Simulation summary

RPBE ΔSCF on r2SCAN+rVV10 geometries run on Ru(0001), with a quarter layer of O in hcp hollows (2×2), surface Ru atom (bonded to H and 9 Ru; 1.2 Å below the adsorbate-free surface's top heavy atom; one of 2 alike) beside intact adsorbed ZrCp(NMe2)3, coverage 0.99 per nm² (remark: its lab check passed, but had no case like this) finished: Ru 3d5/2 XPS peak position on a Fermi-referenced binding-energy scale calibrated with one measured line = 279.58 eV, Ru 3d5/2 CLS relative to the substrate component = -0.42 eV